First-principles data

PBEsol run on monoclinic francium silver copper sulfide (FrAgCu₂S₂) (C2/m, no. 12) finished: mean distance d_avg of the 2 nearest atoms from the Ag site = 2.379 Å
r²SCAN run on monoclinic silver copper oxide (AgCu₇O₄) (C2/m, no. 12) finished: mean distance d_avg of the 2 nearest atoms from the Ag site = 2.172 Å
PBEsol run on monoclinic ordered Cs₁.₅Rb₀.₂₅K₀.₂₅AgP (Cm, no. 8) finished: mean distance d_avg of the 2 nearest atoms from the Ag site = 2.424 Å